Computed values

crystal & symmetry & functional & result \\
\hline
Hf1 Mg1 Pd1 Zn1 & F$\bar{4}$3m & DFT-r2SCAN & 5d-projected local density of states at the Fermi level per eV per hafnium atom 1.22; 4d-projected local density of states at the Fermi level per eV per palladium atom 0.20; 3d-projected local density of states at the Fermi level per eV per zinc atom 0.019 \\
Ge3 Mg1 Rh4 Sr2 & P$\bar{4}$m2 & DFT-r2SCAN & CIELAB lightness L* 78; CIELAB a* 4; yellowness (b*) -2; CIELAB chroma C* 5 \\
Li2CeSmSe4 & P2/m & DFT-r2SCAN & electron DOS mass m$_{de}$ 0.80 m_0; N$_{C}$ (300 K) 1.8e+19 per cm³; ΔE to next CB (same spin) 0.04 eV; hole DOS effective mass 29 m_0; effective density of states for holes at T = 300 K 3.9e+21 per cm³; energy offset ΔE to the next same-spin valence band 1.30 eV \\
Cr2 Ga4 O9 & P$\bar{3}$c1 & r2SCAN+U & shortest Ga–O bond length 1.92 Å; shortest Cr–O bond length 1.97 Å \\
Ag1 Al6 Pd5 & P2/m & DFT-r2SCAN & absorptive part of the interband relative permittivity at 3 eV 11; absorptive part of the interband relative permittivity at 5 eV 5.5 \\
Ag1 Ca1 Sr1 Te3 & Cmcm & r2SCAN+rVV10 & EFG V$_{zz}$ (Sr) -2.33 ×10²¹ V/m²; quadrupole asymmetry parameter for strontium 0.38; unsigned quadrupole coupling constant (QCC) of Sr 17.2 MHz; frequency of the uppermost Sr NQR line 2.83 MHz; EFG V$_{zz}$ (Ca) -0.46 ×10²¹ V/m²; quadrupole asymmetry parameter for calcium 0.00 \\
Cr1 Mo2 O8 Tl1 & Pnma & r2SCAN+U & mean atoms-in-molecules (AIM) charge on Tl 0.85 e; mean atoms-in-molecules (AIM) charge on Cr 2.00 e; mean atoms-in-molecules (AIM) charge on Mo 2.77 e; mean atoms-in-molecules (AIM) charge on O -1.05 e \\
ZnGeTeO6 & P312 & DFT-r2SCAN & bulk elastic modulus 154 GPa \\